ordered Hf0.5Zr0.5O2 (No. 7), La-H pair (La_{Hf}–H_{i}), polar orthorhombic phase, Hf and Zr in alternate (001) planes, charge +1, spin 1/2, about C1 symmetry, nucleus: H with 1 O at 0.98 Å, 1 Zr at 2.41 Å, 1 Hf at 2.47 Å and 1 La at 2.92 Å, part of the defect, 5.01 Å from the atom with the most spin; DFT-HSE06 (remark: a lower, rearranged state exists); ¹H principal hyperfine coupling constant (smallest in magnitude) -0.43 MHz; intermediate-magnitude principal value of the ¹H hyperfine tensor -0.47 MHz; largest-magnitude eigenvalue of A(¹H) 0.95 MHz